Simulation summary

Task: estimate the r²SCAN result for a Ga vacancy with added H near the interface of amorphous SiO2 on amorphous InGaZnO4 (model 2) (a-InGaZnO4 side of interface 1, d = 2.4 Å) (remark: one site in one model; includes a wider rearrangement of the stack; not checked against measurements).
Answer: E_b (positive if bound) vs. interstitial H 5.0 Å into amorphous InGaZnO4, E_F at the valence band maximum of amorphous InGaZnO4 0.42 eV